At the HSE06 ΔSCF on r²SCAN+rVV10 geometries level, a surface Hf atom (bonded to 6 O, and to N of the adsorbate; 1.4 Å below the adsorbate-free surface's top heavy atom) beside intact adsorbed Ta(NMe2)5 on amorphous HfO2 with 6.7 OH per nm² (coverage 0.84 per nm²) (remark: its lab check passed, but had no case like this; one small patch, and a learned potential made the glass; its calibration, in a metal, may not carry over; a bond of the surface opens; less sure for a transition metal in a compound) shows a Hf 4f7/2 BE (vs. E_vac of the adsorbate-free surface, one-point calibration to experiment) of 21.11 eV.